Computed values

- In$_{2}$AlP$_{3}$ (I$\bar{4}$m2, no. 119): DFT (PBE) density 3.967 g/cm³, average nearest-neighbor distance 2.486 Å, a-axis length 4.099 Å, c lattice constant 17.41 Å, ⟨d⟩ from the P site to its 4 NNs 2.513 Å
- Ti$_{2}$WMoAl$_{12}$ (I4/mmm, no. 139): DFT (PBEsol) cell volume per atom 15.1 A^3/atom
- Pb2TiSnO6 (I4mm), +1.6% biaxial strain in the (001) plane, other dimensions held: DFT (PBEsol) CBM effective mass 0.33 m₀
- ScTe (Fm$\bar{3}$m, no. 225): DFT (PBEsol) electronic DOS in a window of about ±0.2 eV centered on the Fermi energy 0.714 states/eV per atom, average band velocity magnitude at E$_{F}$ 5.872 10⁵ m/s
- Pb$_{2}$ZrSnO$_{6}$ (Amm2, no. 38): DFT (PBE) CBM effective mass 0.32 m₀
- Hg$_{6}$Si$_{2}$O$_{7}$, 2D slab: DFT (PBE) a-axis length 5.743 Å, lattice parameter b 9.775 Å, average nearest-neighbor distance 1.833 Å, separation of the outermost nuclei along the surface normal 4.406 Å, smallest first-neighbour distance of mercury 2.105 Å, distance from mercury to the furthest atom in its first coordination sphere 2.122 Å
- Cd$_{3}$Hg$_{3}$Zn$_{2}$Se$_{8}$ (Cmm2, no. 35), +2.4% (001) biaxial strain, out-of-plane dimension fixed: Stillinger-Weber (force field) min. optical phonon freq. at Γ (imag. as negative) 53.22 cm⁻¹
- pyrochlore Bi$_{2}$Sn$_{2}$O$_{7}$ (Fd$\bar{3}$m, no. 227): DFT (PBE) calculated bandgap 2.66 eV; vs measured: Bi2Sn2O7 (phase not stated): optical gap = 2.75 eV (Tauc plot, hydrothermal powder, UV-vis diffuse reflectance)